First-principles data

fluorite-type cobalt disilicide (space group Fm-3m, cubic), (111) facet, 15.3 Å thick layer; GGA-PBEsol; surface energy per unit area: 1.70 J/m^2
L10 AuCu (space group P4/mmm, tetragonal), (110) facet, 8.1 Å thick layer; GGA-PBEsol (remark: doubtful: it includes the strain energy of another functional's geometry); surface energy per unit area: 1.49 J/m^2